DFT results

hydrogenated a-SiCN containing 39 atom % H (Si₃₆N₂₂C₂₈H₅₄ supercell), reaction Si-H + NH3 → Si-NH2 + H2 of one molecule with one Si-H bond, at one 1.49 Å bond picked for a low product, with the attacked Si bonded to 1 H, 2 N and 1 C, and the leaving H to 1 Si, in the product
functional: r2SCAN+rVV10
remark: the glass is a bond-switching model
distance between the attacked Si and the N of the molecule: 1.72 Å

a-InGaZnO (In:Ga:Zn = 1:4:1), Ga atom (bonded to 4 O at 1.81 to 1.89 Å) (the lower in coupling of 2 such), non-defective cell, melt-quench realization 2
functional: r2SCAN with semicore states
remark: such values missed their lab check; a learned potential made the glass
⁷¹Ga quadrupolar coupling constant C_Q: -15.0 MHz

interstitial F in amorphous In-Ga-Zn oxide (In:Ga:Zn = 2:3:1), at a site where it rests at charge -1 as a fluoride ion, with F bonded to Ga at 1.98 Å, In at 2.19 Å, Fermi level at the conduction band minimum, against ½F2
functional: HSE
remark: a learned potential made the glass; not checked against measurements; one site in one model
E_form, charge state -1: -3.30 eV

gaseous Mo(NH2)3⁻, triplet, anion of: triamidomolybdenum
functional: B2GP-PLYP-D3(BJ)//ωB97X-D3(BJ)
remark: the singlet is spin-contaminated, so the true gap is probably about twice this; spin-contaminated
ΔE(triplet → singlet) excluding zero-point energy: 0.24 eV

interstitial H in amorphous In-Ga-Zn oxide (In:Ga:Zn = 2:1:3), mean over sites, Fermi level at the conduction band minimum, against ½H2
functional: HSE06 (relaxed in HSE06)
remark: a learned potential made the glass; not checked against measurements
E_form, charge state +1: -0.77 eV
defect formation energy for q = -1, with only the hydride counted at q = -1: 1.18 eV

a-InGaZnO (In:Ga:Zn = 3:1:1), O atom (bonded to 3 In and 1 Zn at 2.00 to 2.45 Å), non-defective cell, melt-quench realization 1
functional: LAK on r2SCAN geometries
remark: such values missed their lab check; a learned potential made the glass
oxygen-17 quadrupolar coupling C_Q: 2.19 MHz

one Pd atom on free-standing graphene with a divacancy whose 4 rim atoms are replaced by O
functional: RPBE on r2SCAN+rVV10 geometries
remark: the same calculation in r2SCAN+rVV10 missed its lab check
Eb at the lowest-energy site, relative to the free atom (positive = bound): 0.92 eV
ETS − E_free atom for penetration through the sheet: 1.18 eV
energy at the most stable site relative to an adatom on the pristine sheet: -0.27 eV
energy change from an adatom on the pristine sheet to the transition state for crossing the sheet: 1.83 eV

amorphous form of InGaZnO₄, O atom (bonded to 1 In and 3 Zn at 1.87 to 2.20 Å), non-defective cell, melt-quench realization 2
functional: HSE06 on r2SCAN geometries
remark: such values missed their lab check; a learned potential made the glass
oxygen-17 quadrupolar coupling C_Q: -2.59 MHz

the reaction CHCC* → CHC* + C* on Si-terminated PtSi(011) (axes b < a < c)
functional: harmonic transition-state theory on r2SCAN+rVV10//rev-vdW-DF2
remark: the same calculation in rev-vdW-DF2 missed its lab check on barriers; the surface itself rearranges
log10 k_fwd (s⁻¹) at 200 °C: -14.9
log10 k_fwd (s⁻¹) at 300 °C: -10.1
log10 k_fwd (s⁻¹) at 400 °C: -6.8
base-10 logarithm of the per-site reverse rate constant in s⁻¹ at 300 °C and unit coverages: 0.8

*WCl₅ + *SiI₃ → *WCl₄ + *SiClI₃ on Si-terminated tetragonal-phase WSi₂(112)
functional: rev-vdW-DF2
remark: a much lower path may exist; a reactant or product has no intact minimum; further bonds break past the saddle
stretched W-Cl bond length in the TS geometry (bond breaking): 2.66 Å
length of the forming Cl-Si bond in the transition state: 3.08 Å
magnitude of the imaginary frequency at the transition state in the rigid-slab approximation: 69 cm-1
net atomic Bader charges summed over the adsorbate in the transition state: -2.37 e
change in forward activation energy on including zero-point energy: -0.02 eV

restructured a-Al₂O₃ with F after adsorption of 7.2 HF molecules per nm², 1.11 nm² supercell
functional: r2SCAN+rVV10
remark: a rebuilt layer, which a real surface needn't reach; one patch of a glass that a learned potential made
E_vac(modified) − E_vac(unmodified), each relative to the potential deep in the slab: -0.20 eV

decomposition of adsorbed SiBr₂Cl to adsorbed SiBr₂ and adsorbed Cl on the silicon-terminated (101̄1) face of hexagonal MoSi₂
functional: r2SCAN+rVV10//rev-vdW-DF2
remark: not checked against measurements; the surface itself rearranges
reaction energy at infinite separation of the adsorbed species: -0.88 eV